crystal  symmetry  functional  remark  energy of mixing from VCr2Rh5 and VCr2Co5 in the I4/mmm structure [meV/atom]
VCr2Co3Rh2  C2/m  SOGGA11  doubtful: it includes the strain energy of another functional's geometry  -0.923